Computed values

| Formula | Symmetry | Case | Theory | Result |
|---|---|---|---|---|
| MgO3Zn2 | P-3m1, No. 164 | (0001) plane strained biaxially by -0.8% | DFT-PBEsol | E(ε) − E(0) 1.436 meV atom⁻¹; half-trace of the in-plane stress tensor (compression negative) -2.818 GPa |
| Li7Ni2 | P-31m, No. 162 | lattice fixed to that of Li7Au2 | hybrid DFT (HSE06) | D(E) averaged from about 0.2 eV below to about 0.2 eV above EF 0.378 states/eV per atom |